Simulation summary

Formula, System, Functional, Remark, Result
"shorted FeCAP made of (001)-oriented Pca21 Hf₀.₅Zr₀.₅O₂ and (111)-oriented, titanium-terminated TiN electrodes", "8 cation planes thick, ordered alloy, rock-salt TiN strained to fit the film, abrupt single-domain model, polarization counted from cubic fluorite, polarized from bottom to top, with one O vacancy between cation planes 5 and 6 from the bottom, on a site that is threefold in the bulk, one per 79 Å², neutral cell", r2SCAN+rVV10, not checked against measurements; the film became distorted at an interface, "vacancy creation energy referred to O₂ at 0 K, with no correction 6.73 eV; net electrons gained by the bottom electrode's host atoms from the defect (QTAIM) 0.00; Bader electron transfer ΔN (defect → top-electrode atoms) 0.00"
short-circuited Ir(111)/Hf₀.₅Zr₀.₅O₂(111)/Ir(111) capacitor with the film in the ferroelectric Pca2_1 phase, "6 cation planes thick, ordered alloy, fcc Ir strained to fit the film, abrupt single-domain model, polarization counted from cubic fluorite, polarized from bottom to top, with one O vacancy just above cation plane 5 from the bottom (by its place in the cubic fluorite), on a site that is fourfold in the bulk, one per 45 Å², neutral cell", PBEsol on r2SCAN+rVV10 geometries, not checked against measurements, "vacancy creation energy referred to O₂ at 0 K, with no correction 5.32 eV"